DFT results

Within PBEsol ΔSCF on r2SCAN+rVV10 geometries, a C atom (in C5H5; bonded to H and 2 C, and to Ti of the surface; one of 2 alike) of reacted NiCp2 (split into C5H5Ni (on N) and C5H5 (on Ti)) on bare TiN (100) substrate (coverage = 0.86/nm2) (remark: not checked against measurements; other products may be lower) is found to have a work-function-corrected C 1s binding energy shift vs. C with 4 bonded H neighbours in CH4 vapour (Φ of the adsorbate-free surface added) of -3.84 eV. The band of the antisymmetric C-H stretch of CH3 bonded to N (the lower in wavenumber of 2 such; 6 modes per cell) at the reacting site after the step Hf-O-H* + Hf(NMe2)4 → Hf-O-Hf(NMe2)3* + HNMe2 (earlier: HfCl4 binds at O-H and loses Cl as HCl, then H2O replaces the grafted group's Cl with OH, releasing HCl (three times)) on α-cristobalite SiO2(101) surface with 4.9 single silanol groups per nm² (computational cell 1.6 nm² in area) was studied in rev-vdW-DF2 (remark: the product may have lower forms), where its average interatomic distance in the bonds that stretch equals 1.110 Å. a Ga vacancy near the interface of Al2SiO5 on GaN(0001) (6.1 Å into the GaN from interface 1, the Ga face, (0001), of GaN against Al2SiO5, at a site bonded to 4 N) was studied in HISS (remark: one site in one model; the same calculation in HSE06 missed its lab check), where its thermodynamic charge transition level ε(0/-1) referenced to the GaN valence band maximum equals 1.68 eV, its thermodynamic charge transition level ε(-1/-2) referenced to the GaN valence band maximum equals 2.29 eV and its thermodynamic charge transition level ε(-2/-3) referenced to the GaN valence band maximum equals 2.74 eV. Within r2SCAN+rVV10, (Sr, Ta):Hf0.5Zr0.5O2, antipolar orthorhombic Pbca, Sr/(all cations) = 6.25%, Ta/(all cations) = 12.5% (zero pressure, one Hf13Zr13Ta4Sr2O64 SQS) is found to have a mean Ta charge state from Bader partitioning, positive for electron loss of 3.03 e, a mean Hf charge state from Bader partitioning, positive for electron loss of 2.73 e, a mean Zr charge state from Bader partitioning, positive for electron loss of 2.69 e, a mean Sr charge state from Bader partitioning, positive for electron loss of 1.58 e and a mean O charge state from Bader partitioning, positive for electron loss of -1.34 e.